Computed values

crystal & case & theory & d$_{min}$(O_molecule–Cu_surface) [Å] & Bader net charge of the adsorbate [e] \\
\hline
clean Cu(111) & butanoic acid adsorbed, 0.88 nm² cell & r2SCAN+rVV10 & 2.07 & -0.05 \\